Calculated properties

At the RPBE on r²SCAN geometries level, vacancy-mediated migration of Ru in IrO₂ (P4₂/mnm) (replacing iridium, with an iridium-site vacancy as its partner) shows a m_Ru, lowest-energy state of 0.52 Bohr magnetons. According to r2SCAN meta-GGA, vacancy-mediated migration of Ru in Ta₂C (P3̄m1) (replacing tantalum, with a tantalum-site vacancy as its partner) (remark: a structure wasn't relaxed in its final electronic state) has a m_Ru, lowest-energy state of 0.0 Bohr magnetons, a ground-state relaxation volume of -5.7 Å³ and a minimum Ru-C distance in the ground state of 2.12 Å. According to r2SCAN meta-GGA, ruthenium replacing platinum at the intrinsic stacking fault on the (111) plane in Pt (Fm3̄m) has a magnetic moment of the ruthenium atom on the lattice site closest to the fault of 1.75 Bohr magnetons and a local magnetic moment on Ru in the bulk-like region away from the fault of 1.58 Bohr magnetons. At the r2SCAN meta-GGA level, diffusion of interstitial Ru in Zr (P6₃/mmc) shows a local magnetic moment on Ru in the transition state of 0.0 Bohr magnetons, a relaxation volume ΔV_rel at the transition state of 15.5 Å³ and a d_min(Ru-Zr) at the TS of 2.46 Å. At the r2SCAN meta-GGA level, the point defect Ru_Si in Ti₅Si₃ (P6₃/mcm) shows a local magnetic moment on Ru of 0.0 Bohr magnetons, a V_rel of 1.9 Å³, a shortest ruthenium-titanium distance of 2.58 Å and a shortest ruthenium-silicon distance of 2.81 Å. At the r2SCAN meta-GGA level, the substitutional Ru-Ru pair on Cu sites in Cu (Fm3̄m) (108-site supercell, pair separation 4.39 Å, lattice-site separation 4.37 Å, 2 common host neighbors) shows a local magnetic moment on Ru of 0.00 Bohr magnetons. According to r2SCAN meta-GGA, the point defect Ruᵢ in Ta₂AlC (P6₃/mmc) has a local magnetic moment on Ru of 0.0 Bohr magnetons, a V_rel of 12.1 Å³, a shortest ruthenium-aluminum distance of 2.30 Å and a shortest ruthenium-tantalum distance of 2.63 Å. At the r²SCAN+rVV10 on rescaled PBEsol geometries level, the solute Ru on the (110) surface of Mo (Im-3m) (unreconstructed, with the step along [1-11], on the vicinal (5 4 -1) surface with terraces 11.5 Å wide, one Ru per 8.1 Å of step, with Ru attached to the step as an adatom) shows a local magnetic moment on Ru of 0.0 Bohr magnetons.